Simulation summary

r2SCAN predicts that HfZr$_{2}$Pd (P4/mmm) has a bulk modulus K of 121 GPa.
HSE06 gives Ni$_{2}$SbO$_{3}$ (P$\bar{1}$) a calculated E$_{gap}$ of 1.6 eV.
r2SCAN predicts that Rb$_{2}$NaSnOF$_{5}$ (I4mm) has a m$_{e}$* (∥ ab) of 0.61 m₀ and an effective electron mass in the c direction of 0.54 m₀.
r2SCAN gives FePd3 (I4/mmm) an optical absorption per unit volume of a small spherical particle in water between 400 and 700 nm of 12 μm²/μm³ and an optical absorption per unit volume of a small spherical particle in water between 700 and 1350 nm of 3.4 μm²/μm³.